We ran SevenNet-l3i5 (machine-learned potential) on ordered Zn₀.₅Hg₀.₅Te (P3m1, #156) ((112̄0) biaxial strain, ε = +1.5%) and found that its frequency of the lowest Γ-point optical mode (negative values denote imaginary frequencies) is 20.12 1/cm.
When GaZnY (P6₃mc, #186) (at a pressure of 4 GPa) is calculated with DFT (r2SCAN), the frequency of the lowest Γ-point optical mode (negative values denote imaginary frequencies) is 120.5 1/cm.
We ran DFT-PBEsol on Ti₄MoC₅ (I4/m, #87) and found that its frequency of the lowest Γ-point optical mode (negative values denote imaginary frequencies) is 228.4 1/cm, its phonon contribution to the basal-plane electrical resistivity at room temperature is 27.11 μΩ-cm, its phonon-limited electrical resistivity ρc at room temperature is 30.01 μΩ-cm, its electron-phonon coupling constant λ is 0.503 and its electron mean free path at room temperature is 5.606 nm.
We ran DFT-PBEsol on Pd₂TlRbCs₂S₄ (Cm, #8) (+3.38% shear, axes [001] and [010]) and found that its frequency of the lowest Γ-point optical mode (negative values denote imaginary frequencies) is 32.91 1/cm.
When GaScZnSe₃Te (P1, #1) is calculated with SevenNet-l3i5 (machine-learned potential), the frequency of the lowest Γ-point optical mode (negative values denote imaginary frequencies) is 57.27 1/cm.
We ran DFT-PBEsol on AuZrGe₂ (P4/mmm, #123) and found that its frequency of the lowest Γ-point optical mode (negative values denote imaginary frequencies) is 78.67 1/cm.
When Pd₂Ti (Immm, #71) is calculated with DFT-PBEsol, the frequency of the lowest Γ-point optical mode (negative values denote imaginary frequencies) is 129.2 1/cm.
We ran HISS+SOC on K2GaInO4 (P2/m) and found that its frequency of the lowest Γ-point optical mode (negative values denote imaginary frequencies) is 111.0 1/cm.
We ran PET-OMAD-S (machine-learned potential) on TiCu3 (Pmmn) and found that its frequency of the lowest Γ-point optical mode (negative values denote imaginary frequencies) is 112.8 1/cm.
We ran PET-MAD-S 1.6 (machine-learned potential) on PtSbSe (Pmn2₁, #31) and found that its frequency of the lowest Γ-point optical mode (negative values denote imaginary frequencies) is 57.12 1/cm.
We ran DFT-PBEsol on CuNi₂Co (P4/mmm, #123) and found that its frequency of the lowest Γ-point optical mode (negative values denote imaginary frequencies) is 152.7 1/cm.
When Zr₂TaTe₆ (P3̄m1, #164) is calculated with rVV10, the frequency of the lowest Γ-point optical mode (negative values denote imaginary frequencies) is 20.79 1/cm.